At the r2SCAN with HSE06 band edges level, Mg substituting for Ga in Ga$_{2}$SbP (#122) (under the most favorable growth conditions for the defect) shows a formation energy with Fermi level in mid gap of 0.29 eV.

At the r2SCAN with HSE06 band edges level, C substituting for N in La$_{5}$Li$_{5}$Si$_{4}$N$_{12}$ (#117) (4g position, fractional coordinates 0.21, 0.71, 0, growth environment where the defect forms most readily) shows a formation energy with Fermi level in mid gap of 1.61 eV.

According to r2SCAN with HSE06 band edges, Nb on Hf's site in Cu2HfSe3 (C2/m) (in the growth that favours it most) has a formation energy with Fermi level in mid gap of 1.28 eV.

According to r2SCAN with HSE06 band edges, an interstitial H atom in β-SiB$_{3}$ (under the most favorable growth conditions for the defect) (remark: further charges may be stable) has a formation energy with Fermi level in mid gap of 1.41 eV.

At the r2SCAN with HSE06 band edges level, an As-on-S antisite defect in Al$_{5}$As$_{3}$S$_{3}$ (#25) (Wyck. 2h, x/a = 0.5, y/b = 0.34, z/c = 0.27, allowed chemical potentials that minimize the defect's E$_{f}$) shows a formation energy with Fermi level in mid gap of 0.78 eV.

According to r2SCAN with HSE06 band edges, Cl substituting for O in delta′-SrSiO$_{3}$ (#14) (at (0.4, 0.63, 0.55), Wyckoff 4e, for the growth condition that minimizes the defect's E$_{f}$) has a formation energy with Fermi level in mid gap of 1.79 eV.

According to r2SCAN with HSE06 band edges, F substituting for O in Ta$_{3}$NaO$_{8}$ (#72) (Wyckoff position 8j (0.01, 0.83, 0), chemical potential limit giving the lowest defect formation energy) (remark: further charges may be stable) has a formation energy with Fermi level in mid gap of -1.31 eV.

According to r2SCAN with HSE06 band edges, Sb on Bi's site in Bi3SbO7 (P-1) (site 2i at 0.26 0.5 0.88, in the growth that favours it most) (remark: further charges may be stable) has a formation energy with Fermi level in mid gap of 0.19 eV.

According to r2SCAN with HSE06 band edges, an Ag-on-Cd antisite defect in wurtz-stannite CdAg$_{2}$SiS$_{4}$ (under the most favorable growth conditions for the defect) (remark: further charges may be stable) has a formation energy with Fermi level in mid gap of -0.27 eV.

According to r2SCAN+rVV10 with HSE06 band edges, an As-on-In antisite defect in AlIn$_{2}$As$_{3}$ (#119) (under the most favorable growth conditions for the defect) has a formation energy with Fermi level in mid gap of 1.24 eV.

According to r2SCAN with HSE06 band edges, Al substituting for Mg in InMg$_{2}$CuS$_{4}$ (#121) (under the most favorable growth conditions for the defect) (remark: further charges may be stable) has a formation energy with Fermi level in mid gap of 0.00 eV.

At the r2SCAN with HSE06 band edges level, Nb substituting for Hf in HfCu$_{2}$Te$_{2}$S (#12) (under the most favorable growth conditions for the defect) shows a formation energy with Fermi level in mid gap of 1.10 eV.

At the r2SCAN with HSE06 band edges level, Zr on In's site in In2S3 (I41/amd) (site 16h at 0 0.02 0.67, in the growth that favours it most) (remark: further charges may be stable) shows a formation energy with Fermi level in mid gap of -0.26 eV.

At the r2SCAN with HSE06 band edges level, interstitial N in ScAl3N4 (Cm) (in the growth that favours it most) shows a formation energy with Fermi level in mid gap of 4.24 eV.

At the r2SCAN with HSE06 band edges level, a native F interstitial in trigonal K$_{2}$GeF$_{6}$ (under the most favorable growth conditions for the defect) shows a formation energy with Fermi level in mid gap of 2.05 eV.

At the r2SCAN+rVV10 with HSE06 band edges level, Se substituting for Cl in TaI$_{2}$Cl$_{2}$ (#71) (chemical potentials set by the host's decomposition products) shows a formation energy with Fermi level in mid gap of 1.46 eV.